{"formula": "CuAl2-type Ta2Ni", "sg": "I4/mcm", "xc": "DFT (r2SCAN)", "bulk modulus [GPa]": 231}
{"formula": "Sc₃Se", "sg": "Cmcm", "case": "(001) face, 16.9 Å slab", "xc": "r²SCAN+D3(BJ)-ATM+SOC", "surface energy [J/m²]": 1.68}
{"formula": "Ag₂Cu", "sg": "P4/nmm", "case": "silver-site platinum (Pt_Ag) (13-fold site), 1 of 16 replaced", "xc": "SCAN+rVV10", "density of states within about 0.4 eV of the Fermi level [states/eV per atom]": 0.277}
{"formula": "Rh₃Ni", "sg": "Pm-3m", "case": "(111) face, 10.7 Å slab", "xc": "DFT (r2SCAN)", "remark": "doubtful", "work function [eV]": 5.03}
{"formula": "MoMn₂Ga", "sg": "P4/mmm", "case": "(110) face, 8.4 Å slab", "xc": "DFT-PBEsol", "remark": "doubtful", "work function [eV]": 4.77}
{"formula": "Sc₄FeCo₃", "case": "(100)-oriented film, ~9 Å slab cut parallel to {110} of the cubic parent structure, with Ni occupying the outermost Co sites", "xc": "DFT-PBEsol", "work function [eV]": 3.91}
{"formula": "MgIrZn₂", "sg": "I4/mmm", "case": "iridium-site rhodium (Rh_Ir), 1 of 9 replaced", "xc": "HISS", "density of states within about 0.4 eV of the Fermi level [states/eV per atom]": 0.271}
{"formula": "Mg4SiGeO8", "sg": "F-43m", "xc": "DFT-PBEsol", "mean electronic relative permittivity": 3.211, "long-wavelength refractive index (mean over directions)": 1.792, "birefringence (extraordinary less ordinary index)": 0.000}
{"formula": "Ti₂TaWCo₈Ni₄", "sg": "Fmm2", "xc": "DFT-PBEsol", "density of states within about 0.4 eV of the Fermi level [states/eV per atom]": 0.897, "spin polarisation near the Fermi level [%]": -24.87, "largest spin moment on one atom [μB]": 0.598, "energy of mixing from TiTaCo4Ni2 and TiWCo4Ni2 in the Pmm2 structure [meV/atom]": -0.426}
{"formula": "TiRuIrSn", "sg": "I-4m2", "case": "neutral iridium-on-ruthenium antisite defect (Ir_Ru), 32-atom cell, chemical potentials of the pure elements", "xc": "PET-OMat-S (machine-learned potential)", "formation energy [eV]": -0.13}
{"formula": "Mg₂FeH₆", "sg": "Fm-3m", "case": "neutral hydrogen vacancy (V_H), periodic cell with 36 atoms", "xc": "DFT-PBEsol", "theoretical widest gap near the Fermi level [eV]": 0.246, "theoretical gap between filled and empty levels [eV]": 0.246}
{"formula": "Zn₄STe₃", "sg": "I-42m", "xc": "DFT-PBEsol", "elastic constant C13 [GPa]": 45.66, "elastic constant C33 [GPa]": 78.89, "elastic constant C44 [GPa]": 35.80, "Poisson's ratio (Hill average)": 0.298, "longitudinal speed of sound in a polycrystal [km/s]": 4.079, "transverse speed of sound in a polycrystal [km/s]": 2.186}
{"formula": "β-Al₂TiO₅", "sg": "Cmcm", "case": "aluminum-site nickel (Ni_Al), Ni doping level: 8.33%", "xc": "DFT (r2SCAN)", "remark": "doubtful: the run may have ended in a false, metastable or unconverged electronic or spin state", "net spin moment of the cell [μB]": 3, "largest spin moment on one atom [μB]": 2.004}
{"formula": "Ti₂Mo₅CrN₈", "sg": "P3m1", "xc": "optPBE-vdW", "remark": "doubtful: it includes the strain energy of another functional's geometry", "formation energy [eV per atom]": -0.77}
{"formula": "VPtAl2", "sg": "P4/mmm", "case": "Au substituting for Pt, 1 in 8", "xc": "SOGGA", "substitution energy [eV]": 1.05}
{"formula": "SrLa₂Cu₆", "sg": "P6/mmm", "case": "(10-10) face, 12.8 Å slab", "xc": "hybrid DFT (HSE06)", "remark": "doubtful: it includes the strain energy of another functional's geometry", "surface energy [J/m²]": 1.07}
{"formula": "In6Ga2Te3Se5", "sg": "P3m1", "case": "neutral Se vacancy (site 4 of 5), 48-atom cell, from the pure elements", "xc": "PBEsol+D3", "remark": "doubtful: it includes the strain energy of another functional's geometry", "formation energy [eV]": 2.80}
{"formula": "BeCdSSe", "sg": "P3m1", "case": "(11-20) face, 5.7 Å slab", "xc": "HISS", "remark": "doubtful: it includes the strain energy of another functional's geometry", "surface energy [J/m²]": 0.13}
{"formula": "CoPt₂Cu", "sg": "I4/mmm", "case": "(100) face, 5.7 Å slab", "xc": "DFT (r2SCAN)", "surface energy [J/m²]": 2.01}
{"formula": "ZnTe", "case": "zinc-site scandium (Sc_Zn), 1 of 16 replaced", "xc": "MACE-MPA-0 (machine-learned potential)", "substitution energy [eV]": -0.70}
{"formula": "Cd₄HgSeTe₄", "sg": "Imm2", "case": "(100) face, 9.1 Å slab", "xc": "DFT (r2SCAN)", "surface energy [J/m²]": 0.24}
{"formula": "Zr₂Pt₂AlBi", "sg": "I-42d", "case": "(110) face, 6.7 Å slab", "xc": "DFT (r2SCAN)", "surface energy [J/m²]": 1.72}
{"formula": "SrMgPt2Si2", "sg": "P-3m1", "xc": "DFT (r2SCAN)", "lattice constant a [Å]": 4.236, "lattice constant c [Å]": 7.421}
{"formula": "NaC", "sg": "Immm", "case": "(010) face, 16.2 Å slab", "xc": "DFT (LDA)", "electron affinity [eV]": 2.15}
{"formula": "BaNiSe₂O₈", "sg": "R-3", "xc": "DFT-PBEsol", "largest spin moment on one atom [μB]": 1.582}
{"formula": "Sn2Ge3S2Se3", "sg": "Cm", "case": "neutral Sn vacancy (next to 2 S and 4 Se), 50-atom cell, from the pure elements", "xc": "DFT (r2SCAN)", "remark": "doubtful: it includes the strain energy of another functional's geometry", "formation energy [eV]": -0.20}
{"formula": "HfGe₂", "sg": "P3₂12", "case": "hafnium-site zirconium (Zr_Hf), 1 of 9 replaced", "xc": "DFT (r2SCAN)", "substitution energy [eV]": -0.29}
{"formula": "AlB2-type YB₂", "sg": "P6/mmm", "case": "yttrium-site titanium (Ti_Y), 1 of 8 replaced", "xc": "MACE-MPA-0 (machine-learned potential)", "substitution energy [eV]": -0.42}
{"formula": "HfNbPtS6", "sg": "P3m1", "case": "neutral S-on-Hf antisite, 36-atom cell", "xc": "r²SCAN+D3(BJ)", "mean outward shift of the defect site's first shell of neighbours [Å]": -0.056, "largest shift of a host atom [Å]": 0.232}
{"formula": "YWO₄", "sg": "C2/c", "case": "yttrium-site hafnium (Hf_Y), 1 of 4 replaced", "xc": "DFT-PBEsol", "density of states within about 0.4 eV of the Fermi level [states/eV per atom]": 0.483}
{"formula": "Y₄AgSeS₂", "sg": "P2/m", "case": "sulfur-site chlorine (Cl_S) (site 2 of 2), 1 of 8 replaced", "xc": "DFT (LDA)", "remark": "doubtful: it includes the strain energy of another functional's geometry", "substitution energy [eV]": 1.70}
{"formula": "ScZrZn₂", "sg": "Fm-3m", "xc": "DFT (r2SCAN)", "volume [Å³ per atom]": 18.4}